DFT results

Crystal  Symmetry  System  Method  Lowest optical phonon frequency at Γ (imaginary shown as negative) [cm^-1]
tetragonal ordered Mg0.75Zn0.25O  P4/mmm, #123  at 5 gigapascals  rigid-ion Morse (force field)  149.8